Simulation summary

formula, case, theory, remark, result
otherwise Cl-saturated Si(001)(2×1), "reaction Si2H6(g) → SiH3* + SiH3* (dissociative adsorption) at the two atoms of one dimer (bare Si and bare Si), 2.36 nm² cell", HSE06-D3(BJ)//r2SCAN+rVV10 with a CCSD(T) cluster correction, r2SCAN+rVV10 missed its lab check on barriers, activation barrier (from the adsorbed state) 0.49 eV; transition-state energy (relative to the separated reactants) -0.18 eV; reverse barrier 2.59 eV; overall barrier (largest rise from any state to a later one) 0.49 eV
β-Si3N4(0001) with NH2 and NH coverages of 6.0 and 6.0 nm⁻², "etch step (*N)2(*NH)Si(OH) + HF(g) + H2O(g) → (*N)2(*NH)SiF + H2O(g) + H2O(g) (HF replacing OH, with H2O as the proton's relay), 1.50 nm² cell", rev-vdW-DF2//r2SCAN+rVV10, r2SCAN+rVV10 missed its lab check on barriers; a higher saddle may lie on the way, activation barrier (from the adsorbed state) 1.61 eV; transition-state energy (relative to the separated reactants) 0.34 eV; reverse barrier (from the adsorbed products) 1.49 eV
OH-covered amorphous SiO2 (4.1 nm⁻²), "etch step (*O)3Si(OH) + H2O(g) + H2O(g) → (*O)2Si(OH)2 + *OH + H2O(g) (H2O breaking the Si-O back bond, with a second H2O as the proton's relay), at a site where one Si atom starts bonded to O at 1.59, O at 1.61, O at 1.64, O at 1.65 Å, 1.45 nm² cell", HSE06-D3(BJ)//r2SCAN+rVV10, "r2SCAN+rVV10 missed its lab check on barriers; a higher saddle may lie on the way; one patch of a glass that a learned potential made; one site of one small amorphous model; the surface is metastable, as it has a lower form", activation barrier (from the adsorbed state) 1.47 eV; transition-state energy (relative to the separated reactants) 0.13 eV; reverse barrier (from the adsorbed products) 1.74 eV
bare TiN(100) surface, "reaction [C5H7O2]* + Mo(MeCp)(CO)2(NO) → [C5H7O2]Mo(MeCp)(CO)(NO)* + CO (Mo(MeCp)(CO)2(NO) = dicarbonyl(methylcyclopentadienyl)(nitrosyl)molybdenum) at a full inhibitor layer of acetylacetone (enol) (bound by Hacac → C5H7O2* + ½ H2; 3.4 per nm²), 1.78 nm² cell", r2SCAN+rVV10, "not checked against measurements; from a constrained structure, not a true saddle; its electronic state is in doubt", activation barrier (from the adsorbed state) 3.79 eV